Formula & Space group & Method & G_VRH [GPa] & Isotropic Young's modulus in the Voigt–Reuss–Hill (VRH) scheme [GPa] & Poisson's ratio from the Hill-averaged bulk and shear moduli & Theoretical Vickers hardness (H_v, empirical model) [GPa] & Longitudinal sound speed in the polycrystalline material [km s⁻¹] & Transverse elastic wave velocity in the polycrystal [km s⁻¹] \\
\hline
InGa2Al2As5 & Imm2 & PET-OMAD-S (machine-learned potential) & 32.68 & 83.54 & 0.278 & 4.935 & 4.726 & 2.621 \\